Simulation summary

According to DFT (r2SCAN), intermetallic Ti₄Re₃Ni (Im-3m) has an energy of formation of -0.44 eV per atom.
According to r²SCAN+rVV10, Ga4GeSb2Se (I-42m) has an energy of formation of -0.24 eV per atom.
At the r²SCAN+rVV10 level, the magnesium zinc telluride MgZn₂Te₃ (Cmc2₁) shows an energy of formation of -0.68 eV per atom.
At the r²SCANh level, InBr2 (Pnna) shows an energy of formation of -0.96 eV per atom.
At the rev-vdW-DF2 level, Zr₃Te₂S₄ (P3m1) shows an energy of formation of -1.38 eV per atom.
At the DFT (r2SCAN) level, Ti5Al2Sn (I4/mmm) shows an energy of formation of -0.39 eV per atom.
According to DFT (r2SCAN), Zr8N5 (R-3m) has an energy of formation of -1.52 eV per atom.
At the HSEsol level, Ba₂H₂O (Ibam) shows an energy of formation of -1.38 eV per atom.
According to DFT (r2SCAN), intermetallic Y₂FeCo₂ (Cmce) has an energy of formation of -0.06 eV per atom.
According to DFT (r2SCAN), Na₄ZnTeO₆ (C2) has an energy of formation of -1.70 eV per atom.
At the HSE06+D3 level, In₂Sb₄S₉ (P-3c1) shows an energy of formation of -0.32 eV per atom.
At the DFT (r2SCAN) level, CaV2O4 (Pnma) shows an energy of formation of -2.87 eV per atom.
At the DFT (r2SCAN) level, intermetallic VW₃ (Immm) shows an energy of formation of -0.08 eV per atom.
According to r²SCAN+rVV10, intermetallic Ba₂Rh₂Sn (C2/c) has an energy of formation of -0.51 eV per atom.
According to DFT (r2SCAN), La2SiP (C2/m) has an energy of formation of -1.20 eV per atom.
At the DFT (r2SCAN) level, intermetallic V₃Rh₂ (I4/mmm) shows an energy of formation of -0.30 eV per atom.
According to DFT (r2SCAN), the yttrium gallium oxide Y₃GaO (Pnma) has an energy of formation of -1.55 eV per atom.
In the lab, PbClF (P4/nmm) shows a formation enthalpy of -534.7 kJ/mol (298 K). At the r²SCAN+rVV10 level, matlockite (lead chlorofluoride) shows an energy of formation of -2.09 eV per atom.
At the r²SCAN+rVV10 level, In2SnSe4 (C2/m) shows an energy of formation of -0.58 eV per atom.
According to DFT (r2SCAN), BaGaGe (P63/mmc) has an energy of formation of -0.65 eV per atom.
At the DFT (r2SCAN) level, intermetallic Fe₄CoAl₂ (R-3m) shows an energy of formation of -0.21 eV per atom.
At the hybrid DFT (HSE06) level, Mg2CdZnS4 (I-42m) shows an energy of formation of -1.22 eV per atom.
According to DFT (r2SCAN), intermetallic Zr₂Ir₂In (P4/mbm) has an energy of formation of -0.82 eV per atom.
At the DFT (r2SCAN) level, the tantalum tungsten boride TaWB (Cmcm) shows an energy of formation of -0.59 eV per atom.
At the DFT (r2SCAN) level, intermetallic BaAu₂Cd₃ (C2/m) shows an energy of formation of -0.46 eV per atom.
At the r²SCAN+rVV10 level, InSbS3 (P21/m) shows an energy of formation of -0.51 eV per atom.
According to hybrid DFT (HSE06), LaSnO (P4/nmm) has an energy of formation of -2.27 eV per atom.
According to r²SCAN+U, Mg3MnO4 (R-3m) has an energy of formation of -2.77 eV per atom.
In experiments on BaO (Fm-3m), the formation enthalpy is -548.1 kJ/mol (cubic, 298 K). At the r²SCAN0 level, rocksalt barium oxide shows an energy of formation of -2.75 eV per atom.
According to r²SCAN+rVV10, Ag₂Ga₂TeSe₃ (C2) has an energy of formation of -0.45 eV per atom.
According to DFT (r2SCAN), intermetallic NbPd₆Au (P4/mmm) has an energy of formation of -0.33 eV per atom.
According to DFT (r2SCAN), Cd₄TeS₃ (R3m) has an energy of formation of -0.71 eV per atom.